| formula | symmetry | case | functional | remark | result |
|---|---|---|---|---|---|
| Na4MgTe2Cl2 | I4/mmm | - | PBE | without LO-TO splitting | highest optical phonon frequency at Γ 284 cm-1 |
| Y2CoTiO6 | P4/mmm | - | PBE | doubtful | spin polarization P close to the Fermi level 3.75 % |
| BaPbHf2O6 | P4/mmm | - | SevenNet-0 (machine-learned potential) | - | volume 14.6 Å³ per atom |
| BVCSi | R3m | in the BVCGe lattice | r²SCAN+rVV10 | - | average v_F 2.243 10⁵ m/s |
| HfZrO4 | Pmmn | +2% biaxial strain in the (001) plane, other dimensions held | PBEsol | - | electron band mass 0.86 m₀ |
| zirconium disulfide | - | 2D slab, ε_biax = -0.75% in plane | LDA | without LO-TO splitting | highest optical phonon frequency at Γ 351 cm-1 |
| TaNbBi2 | Pc | - | SCAN | doubtful: it includes the strain energy of another functional's geometry | E_form 0.41 eV/atom |
| Cu2HgTiTe4 | I-42m | on the lattice of Cu2HgSiTe4 | r2SCAN | - | mean nearest-neighbour distance 2.595 Å; average nearest-neighbor distance at the 4-coordinate Ti site 2.616 Å |